Computed values

At the MS0 level, SrAs3 (C2/m) (on the lattice of BaAs3) shows a density of states within about 0.2 eV of the Fermi level of 0.027 states/eV per atom. At the MACE-MPA-0+D3(BJ) (machine-learned potential) level, trigonal Ca2SrTe3 (P-3m1, No. 164) shows an elastic constant C44 of 34.24 GPa, a Poisson's ratio (Hill average) of 0.225, a longitudinal speed of sound in a polycrystal of 3.961 km/s, a transverse speed of sound in a polycrystal of 2.360 km/s and an elastic Debye temperature of 243.0 K. According to HISS, NaCl-type indium(III) arsenide (uniaxial [110] strain of -4.5%) (remark: doubtful) has an energy relative to the unstrained cell of 12.20 meV/atom. According to MACE-MPA-0 (machine-learned potential), In2SbGaAlAs5 (Cm) (remark: doubtful: the cell is unstable against strain in DFT) has a shear modulus (Hill average) of 9.25 GPa, a Young's modulus (Hill average) of 26.13 GPa, a Poisson's ratio (Hill average) of 0.412, a longitudinal speed of sound in a polycrystal of 3.558 km/s, a transverse speed of sound in a polycrystal of 1.377 km/s and an elastic Debye temperature of 153.1 K. At the DFT (PBEsol) level, tetragonal Al3AgTi4 (I4/mmm, No. 139) shows a bulk modulus of 122 GPa. According to BEEF-vdW, tetragonal Ir3Fe (P4/mmm, No. 123) has a density of states within about 0.4 eV of the Fermi level of 1.111 states/eV per atom and a largest spin moment on one atom of 2.712 μB. According to r2SCAN meta-GGA, hexagonal Ga2NiZr6 (P-62m, No. 189) (at 6 GPa) has a change in volume of -4.728 %. According to HSE12, hexagonal CaMg2BN3 (P6_3/mmc, No. 194) (-1.5% (0001) biaxial strain) (remark: without LO-TO splitting) has a top optical phonon of 1854 cm-1.